compound; theory; remark; result
glassy Sb–Te (24 at.% Sb and 76 at.% Te); r²SCAN+D3; a learned potential made the glass; formation energy 0.035 eV atom⁻¹
glassy InGaSnZnOx (In:Ga:Sn:Zn = 33:26:22:19); r²SCAN+rVV10; "a learned potential made the glass; this method failed its lab check; its conductivities tend to be low"; "Allen-Feldman thermal conductivity at 300 K 0.790 W m-1 K-1; thermal diffusivity (300 K) 0.312 mm²/s"
glassy SiAlBZnOx (Si:Al:B:Zn = 49:22:21:8); r²SCAN+rVV10; a learned potential made the glass; "ρ 2.477 g/cm³; Young's modulus 61.785 GPa; avg. CN of cations 3.834; mean bond length ⟨d⟩ 1.648 Å; formation energy -2.823 eV atom⁻¹"
glassy ZnSnGaOx (Zn:Sn:Ga = 55:30:15); r²SCAN with HSE06's shift; a learned potential made the glass; n at 633 nm 2.043